WC gives hafnium nitride (P6₃/mmc) (remark: doubtful) an average v_F of 6.578 10⁵ m/s.
DFT-LDA gives PtAg (P6₃/mmc) (lattice parameters set to CoAg values) an average v_F of 9.169 10⁵ m/s.